Formula & Symmetry & System & Functional & Result \\
\hline
Sn3SiGe2C6 & Cm & (010) surface, 5.1 Å film & PBE & mean distance to the nearest neighbour 1.888 Å; distance between the film's outermost nuclei 3.779 Å; shortest distance between two atoms 1.531 Å \\
MgHg3Zn4S8 & R3m & - & r2SCAN & density 5.343 g/cm³; mean distance to the nearest neighbour 2.379 Å; lattice constant a 7.905 Å; lattice constant c 19.71 Å; mean distance from Hg to its 4 nearest neighbours 2.532 Å; mean distance from Mg to its 4 nearest neighbours 2.430 Å \\